Calculated properties

According to PBE, the (11-20) facet of AgSbTe₂ (space group R-3m, #166) (4.3 Å thick film) has an E_vac − E_VBM of 4.2 eV. According to PBE+D3, a sheet of BiSbTe3 (space group C2/m) (1 layer) has an energy of cleavage of 0.4 J/m^2. According to r²SCAN, YB₂C₂ (space group P4/mbm, #127) has a DOS within ~0.4 eV of EF of 0.165 states/eV per atom. At the PET-OMAD-S (machine-learned potential) level, the (0 0 1) facet of B20 RuGe (space group P2₁3, #198) (9.8 Å thick film) shows a specific surface energy of 1.9 J/m^2. At the PBE0@PBE level, tetragonal AgGaS₂ shows a calculated bandgap of 2.9 eV. Measurements on it find a band gap of 2.56 eV. According to PBE, the (0 0 1) facet of θ-Al₂O₃ (space group C2/m, #12) (5.5 Å thick film) has a CBM depth below vacuum of 3.6 eV. Experiment gives Al2O3 (phase not stated) an electron affinity of 1.35 eV. At the PBEsol level, the (1 0 0) facet of NbW₂Mo₃ (space group C2/m, #12) (19.0 Å thick film) shows a DOS within ~0.2 eV of EF of 0.647 states/eV per atom. According to PBE+D3, the (11-20) facet of CuAlNCl (space group P3m1, #156) (4.9 Å thick film) (remark: doubtful: it includes the strain energy of another functional's geometry) has a specific surface energy of 1.4 J/m^2. According to HSE06@PBE, the (100) surface of In2SeS (space group Pmn21) (6.0 Å film) has a calculated lowest direct bandgap of 1.480 eV. At the SevenNet-l3i5 (machine-learned potential) level, CoNiAl2 (space group P4/mmm) shows an enthalpy of formation of -0.7 eV per atom. According to RPBE, the (0 1 0) facet of Os₂P₂NCl (space group Pc, #7) (5.6 Å thick film) has a CBM depth below vacuum of 4.5 eV. At the PBEsol level, Ta₂CuAl (space group Pmmm, #47) shows a DOS within ~0.4 eV of EF of 0.558 states/eV per atom.